ScGaAl2N4 (space group C2/m)
functional: DFT (PBEsol)
atomic volume: 9.3 Å^3/atom